crystal & space group & theory & real part ε$_{1}$ of the complex permittivity for 633 nm light & imaginary dielectric function ε$_{2}$(633 nm) \\
\hline
ScRh$_{6}$Ir & P4/mmm & r2SCAN & -27 & 39 \\
Pt$_{9}$Sn$_{2}$Ge & P4/mmm & r2SCAN & 25 & 38 \\
MnCuAu & I4mm & r2SCAN & -0.78 & 11 \\
NaHg6In & Cmmm & r2SCAN & -5.0 & 21 \\
Ba$_{2}$Pd$_{5}$Ge$_{4}$ & Fmmm & r2SCAN & -0.56 & 9.5 \\
Ni3Al2Si & Cmmm & r2SCAN & 0.44 & 16 \\
CaCu$_{2}$Au$_{10}$ & Fmmm & r2SCAN & -10 & 8.8 \\
EuZnGe & P6$_{3}$/mmc & r2SCAN & 6.1 & 19 \\
Ta$_{5}$B$_{2}$As & I4/mcm & r2SCAN & 3.3 & 22 \\
KPt$_{5}$ & P6/mmm & r2SCAN & -11 & 20 \\
La$_{4}$As$_{3}$Te & Pmmm & r2SCAN+rVV10 & 9.6 & 6.5 \\
LaY$_{2}$S$_{3}$ & P$\bar{3}$m1 & r2SCAN & -5.4 & 2.0 \\
Sc$_{2}$AgZn$_{2}$ & P4/mbm & r2SCAN & -5.0 & 11 \\
Ca3Mg2Pd3 & P63/mcm & r2SCAN & -12 & 7.9 \\
Sc3Ni2Zn & P4/mmm & r2SCAN & -0.31 & 6.8 \\
HfMn$_{2}$Al$_{5}$ & I4/mmm & r2SCAN & 3.4 & 26 \\
Mg$_{6}$Ag$_{10}$Ga & P$\bar{3}$1m & r2SCAN & -16 & 12 \\
Zr$_{4}$Zn$_{2}$S & C2/m & r2SCAN & -0.39 & 17 \\
LaSc$_{2}$Pd$_{4}$Al & R$\bar{3}$m & r2SCAN & -8.1 & 9.9 \\
orthorhombic Al₄IrNiSr₂ & Amm2 & r2SCAN & -4.2 & 10 \\
Zr2V3Fe & R-3m & r2SCAN & -5.9 & 32 \\
Cs2KPa2O7 & I4/mmm & r2SCAN & 2.6 & 0.94 \\
Pd$_{2}$AuGa & P4/mmm & r2SCAN & -11 & 30 \\
Mg$_{2}$CuIn$_{8}$ & P4/mmm & r2SCAN & -39 & 20 \\
ScRuSb & Pnma & r2SCAN & 9.7 & 21 \\
LaZrP$_{2}$ & R$\bar{3}$m & r2SCAN & 8.7 & 7.6 \\
CaLa$_{4}$As$_{5}$ & Immm & r2SCAN+rVV10 & 5.0 & 6.0 \\
YHfAs$_{2}$ & R$\bar{3}$m & r2SCAN & 6.3 & 7.4 \\
tetragonal B₂Ru₅Y₂Zn & P4/mbm & r2SCAN & -5.3 & 17 \\
Sr$_{3}$ZnGa$_{2}$ & Cmmm & r2SCAN & -9.0 & 11 \\
Ni5InAl4 & P4/mmm & r2SCAN & 2.6 & 7.8 \\
Ca$_{3}$Ni$_{4}$Si$_{4}$ & I$\bar{4}$3m & r2SCAN & -1.7 & 20 \\